When V2Ir3Zn [P4/mmm] is calculated with PET-OMat-S (machine-learned potential), the volume is 14.0 Å³ per atom.
We ran vdW-DF3-opt1 on Zr5Pt3 [P-4m2] and found that its density of states within about 0.4 eV of the Fermi level is 0.820 states/eV per atom.